First-principles data

DFT (PBEsol) run on Pd4GeSi (space group P4mm) (remark: without LO-TO splitting) finished: highest zone-center phonon frequency = 413 cm-1